Computed values

At the PBEsol level, wurtzite GaN with Sc on 16.7% of the cation sites ((0001) film at -1% biaxial strain, one quasi-random Ga40Sc8N48 cell, single domain) (remark: the same calculation in r2SCAN+rVV10 missed its lab check) shows an effective piezoelectric coefficient d33,f of a clamped film along the film normal of 2.96 pm/V.
At the PBEsol level, Ti-substituted Pca2₁ ZrO2, 12.5% of cation sites (one Zr28Ti4O64 quasi-random supercell as a single-domain (111) film, equibiaxial strain of +2%, Voigt axes set with 1 on the long axis and 3 on the polarization vector counted from the fluorite structure) (remark: not checked against measurements) shows an effective piezoelectric coefficient d33,f of a clamped film along the film normal of -1.92 pm/V.
At the LDA level, Hf0.5Zr0.5O2:(Y,Ta) in the polar Pca2₁ phase, on 6.25% and 6.25% of cation sites respectively (one Hf14Zr14Y2Ta2O64 quasi-random supercell as a single-domain (001) film, equibiaxial strain of 0%, Voigt axes set with 1 on the long axis and 3 on the polarization vector counted from the fluorite structure) (remark: not checked against measurements) shows an effective piezoelectric coefficient d33,f of a clamped film along the film normal of -4.34 pm/V.
According to PBEsol, Zn and Hf co-doped wurtzite AlN (16.7% and 16.7% of cation sites, respectively) ((0001) film, +2% epitaxial strain, one Al32Zn8Hf8N48 SQS supercell, single-domain state) (remark: the same calculation in r2SCAN+rVV10 missed its lab check) has an effective piezoelectric coefficient d33,f of a clamped film along the film normal of 14.65 pm/V.
At the PBEsol level, Pca2_1 ZrO2:(Gd,Ti) with 6.25% Gd and 3.12% Ti on the cation sublattice and 1.56% charge-compensating V_O on the O sublattice (mechanically free, single Zr29Gd2TiO63 SQS, monodomain, long axis as 1, polarization as 3, sign of P taken from the fluorite reference) (remark: not checked against measurements) shows a film piezoelectric modulus d33,f under substrate clamping, along c of -3.81 pm/V.
At the r2SCAN level, Hf0.5Zr0.5O2:Y (Pca2₁, 6.25% cation-site substitution, 1.56% of O sites vacant for charge balance) (one Hf15Zr15Y2O63 quasi-random supercell as a single-domain (111) film, equibiaxial strain of +2%, Voigt axes set with 1 on the long axis and 3 on the polarization vector counted from the fluorite structure) (remark: not checked against measurements) shows an effective piezoelectric coefficient d33,f of a clamped film along the film normal of 0.11 pm/V.
At the LDA level, Si-substituted Pca2₁ ZrO2, 6.25% of cation sites (one Zr30Si2O64 quasi-random supercell as a single-domain (111) film, equibiaxial strain of +1%, Voigt axes set with 1 on the long axis and 3 on the polarization vector counted from the fluorite structure) (remark: not checked against measurements) shows an effective piezoelectric coefficient d33,f of a clamped film along the film normal of 0.34 pm/V.
At the r2SCAN level, ZrO2:Sr (Pca2₁, 6.25% cation-site substitution, 3.12% of O sites vacant for charge balance) (one Zr30Sr2O62 quasi-random supercell as a single-domain (111) film, equibiaxial strain of 0%, Voigt axes set with 1 on the long axis and 3 on the polarization vector counted from the fluorite structure) (remark: not checked against measurements) shows an effective piezoelectric coefficient d33,f of a clamped film along the film normal of -4.49 pm/V.
At the r2SCAN+rVV10 level, polar orthorhombic (Pca21) Hf0.5Zr0.5O2 with Ti on 6.25% of the cation sites ((111) film at -3% biaxial strain, one quasi-random Hf15Zr15Ti2O64 cell, single domain, axis 1 the long one and 3 along the polarization as counted from fluorite) (remark: not checked against measurements) shows an effective piezoelectric coefficient d33,f of a clamped film along the film normal of -3.45 pm/V.
At the LDA level, ZrO2:Ga (Pca2₁, 6.25% cation-site substitution, 1.56% of O sites vacant for charge balance) (one Zr30Ga2O63 quasi-random supercell as a single-domain (111) film, equibiaxial strain of +1%, Voigt axes set with 1 on the long axis and 3 on the polarization vector counted from the fluorite structure) (remark: not checked against measurements) shows an effective piezoelectric coefficient d33,f of a clamped film along the film normal of 0.27 pm/V.
At the PBEsol level, Hf0.5Zr0.5O2:Gd (Pca2₁, 12.5% cation-site substitution, 3.12% of O sites vacant for charge balance) (one Hf14Zr14Gd4O62 quasi-random supercell as a single-domain (111) film, equibiaxial strain of -2%, Voigt axes set with 1 on the long axis and 3 on the polarization vector counted from the fluorite structure) (remark: not checked against measurements) shows an effective piezoelectric coefficient d33,f of a clamped film along the film normal of -2.67 pm/V.
At the r2SCAN+rVV10 level, polar orthorhombic (Pca21) HfO2 with Al on 6.25% of the cation sites and compensating vacancies on 1.56% of the O sites ((111) film at 0% biaxial strain, one quasi-random Hf30Al2O63 cell, single domain, axis 1 the long one and 3 along the polarization as counted from fluorite) (remark: not checked against measurements) shows an effective piezoelectric coefficient d33,f of a clamped film along the film normal of -3.75 pm/V.